DFT results

1. reaction Ru(acac)2(CO)2* + O* → Ru(acac)(CO)2* + CH3C(O)2CHC(CH3)O* on Ru(10-15), acac: acetylacetonate: rev-vdW-DF2 (remark: a much lower path may exist; DFT didn't follow the whole path) Ru-O distance in the transition state (breaking bond) 2.38 Å, C-O distance in the transition state (forming bond) 2.94 Å, magnitude of the transition state's imaginary frequency (rigid slab) 119 cm-1, net Bader charge on the adsorbate in the transition state -2.35 e, zero-point correction to the forward barrier -0.06 eV
2. O_i defect in amorphous In-Zn oxide, cation ratio In:Zn = 2:1, at a site where it rests at charge 0 as a peroxide ion, with O bonded to Zn at 1.96 Å, In at 2.20 Å, In at 2.56 Å, and O bonded to Zn at 2.03 Å, In at 2.23 Å: r²SCAN (remark: a learned potential made the glass; not checked against measurements, and a related check on crystals missed; a single hole may be bound too weakly; one site in one model) effective correlation energy U -0.08 eV